Calculated properties

compound; symmetry; system; method; remark; result
tetragonal LiMnZn6; P4/mmm; (112) face; RPBE; -; "RPBE adsorption energy of H 0.34 eV; RPBE-calculated adsorption energy E_ads for OH -0.21 eV; DFT-RPBE adsorption energy of atomic hydrogen minus that of OH 0.55 eV"
orthorhombic La2MoN3; Immm; (001) face; RPBE; -; "RPBE adsorption energy of H -0.19 eV; RPBE adsorption energy of Cl -1.96 eV; RPBE adsorption energy of H relative to that of Cl 1.77 eV"
cubic Ta; Im-3m; (110) face; RPBE; -; "RPBE adsorption energy of H -0.86 eV; RPBE adsorption energy of N -2.32 eV; RPBE adsorption energy of H relative to that of N 1.464 eV"
rhombohedral Zr5As2Te4; R-3m; (0001) face; RPBE; -; "RPBE adsorption energy of H 0.89 eV; RPBE-calculated adsorption energy E_ads for OH 1.79 eV; DFT-RPBE adsorption energy of atomic hydrogen minus that of OH -0.89 eV"
Pt2Te3; R-3m; (0001) surface; RPBE; -; "RPBE adsorption energy of H 0.92 eV; RPBE adsorption energy of S 1.09 eV; RPBE adsorption energy of H relative to that of S -0.17 eV"
orthorhombic TiTa6W5; Immm; -; RPBE; -; "RPBE adsorption energy of H -0.91 eV; RPBE adsorption energy of N -2.55 eV; RPBE adsorption energy of H relative to that of N 1.642 eV"
tetragonal La9Sb5O5; P4/n; (001) face; RPBE; -; RPBE adsorption energy of H -0.11 eV
YHf3BN3; Pm-3m; (100) surface, slab: large; RPBE; -; "RPBE adsorption energy of H -0.26 eV; RPBE adsorption energy of S -1.73 eV; RPBE adsorption energy of H relative to that of S 1.47 eV"
orthorhombic Mn5Ga3; Cmmm; (221) face, slab: large; RPBE; relaxed again into space group Amm2; "RPBE adsorption energy of H -0.77 eV; RPBE adsorption energy of N -1.05 eV; RPBE adsorption energy of H relative to that of N 0.28 eV"
tetragonal MnSi2; P4/mmm; (101) face, slab: large; RPBE; -; "RPBE adsorption energy of H -0.32 eV; RPBE adsorption energy of S -1.18 eV; RPBE adsorption energy of H relative to that of S 0.86 eV"
tetragonal WB; -; (100) face, slab: large; RPBE; -; "RPBE adsorption energy of H -0.77 eV; RPBE-calculated adsorption energy E_ads for OH -1.356 eV; DFT-RPBE adsorption energy of atomic hydrogen minus that of OH 0.59 eV"
tetragonal MnSn2; I4/mcm; (110) face; RPBE; -; "RPBE adsorption energy of H -0.20 eV; RPBE adsorption energy of N -0.10 eV; RPBE adsorption energy of H relative to that of N -0.10 eV"
chalcopyrite ZnSiAs2; -; (110) face; RPBE; -; RPBE adsorption energy of H -0.02 eV
orthorhombic BaCaAg2; Pmma; (001) face; RPBE; -; "RPBE adsorption energy of H -0.176 eV; RPBE-calculated adsorption energy E_ads for CO -0.55 eV; DFT-RPBE adsorption energy of atomic hydrogen minus that of CO 0.37 eV"
tetragonal Mg2Ag3; I4/mmm; (110) face; RPBE; -; RPBE adsorption energy of H 0.14 eV
Ni4FeS4; I-42m; (112) surface; RPBE; -; RPBE adsorption energy of H 0.27 eV
orthorhombic MgRu5Ga6; Immm; (100) face; RPBE; -; "RPBE adsorption energy of H -0.435 eV; RPBE-calculated adsorption energy E_ads for CO -2.17 eV; DFT-RPBE adsorption energy of atomic hydrogen minus that of CO 1.74 eV"
cubic Ni4Ga3Si; Im-3m; (110) face; RPBE; -; RPBE adsorption energy of H 0.07 eV
tetragonal Mg5Te4S; I-4m2; (100) face; RPBE; -; RPBE adsorption energy of H 1.72 eV
orthorhombic PuReB2; Pnma; (101) face; RPBE; -; RPBE adsorption energy of H -0.98 eV
tetragonal LaNi2As2; P4/nmm; (112) face; RPBE; -; "RPBE adsorption energy of H -0.211 eV; RPBE-calculated adsorption energy E_ads for CO -1.35 eV; DFT-RPBE adsorption energy of atomic hydrogen minus that of CO 1.14 eV"
orthorhombic HfZrN; Pmn21; slab: large; RPBE; -; "RPBE adsorption energy of H -1.18 eV; RPBE-calculated adsorption energy E_ads for OH -2.716 eV; DFT-RPBE adsorption energy of atomic hydrogen minus that of OH 1.54 eV"
Hf2TiN2; C2/m; (010) surface; RPBE; -; RPBE adsorption energy of H -0.81 eV
LuPdGa; Pnma; (210) surface; RPBE; -; RPBE adsorption energy of H -0.43 eV
Hf3As2; Pnma; (013) surface; RPBE; -; RPBE adsorption energy of H -1.115 eV
tetragonal Nb3Te2; I4/mmm; (001) face; RPBE; -; "RPBE adsorption energy of H 0.30 eV; RPBE adsorption energy of Cl 0.31 eV; RPBE adsorption energy of H relative to that of Cl -0.01 eV"
rhombohedral Ni3S8; R-3; (10-11) face; RPBE; -; "RPBE adsorption energy of H -0.068 eV; RPBE-calculated adsorption energy E_ads for CO -0.26 eV; DFT-RPBE adsorption energy of atomic hydrogen minus that of CO 0.19 eV"
β1-PdZn; -; (101) face; RPBE; -; RPBE adsorption energy of H -0.04 eV
beta′-AgZn; Pm-3m; (110) face; RPBE; relaxed again to a volume 9% larger than its try's; "RPBE adsorption energy of H 0.35 eV; RPBE-calculated adsorption energy E_ads for OH 0.28 eV; DFT-RPBE adsorption energy of atomic hydrogen minus that of OH 0.07 eV"
orthorhombic TaFeB3; Cmcm; (131) face; RPBE; -; "RPBE adsorption energy of H -0.33 eV; RPBE-calculated adsorption energy E_ads for OH -0.50 eV; DFT-RPBE adsorption energy of atomic hydrogen minus that of OH 0.17 eV"
TmIn3; Pm-3m; (111) surface; RPBE; -; "RPBE adsorption energy of H 0.15 eV; RPBE-calculated adsorption energy E_ads for OH -1.08 eV; DFT-RPBE adsorption energy of atomic hydrogen minus that of OH 1.23 eV"
hexagonal ZrO; P-62m; (10-11) surface; RPBE; -; RPBE adsorption energy of H -0.75 eV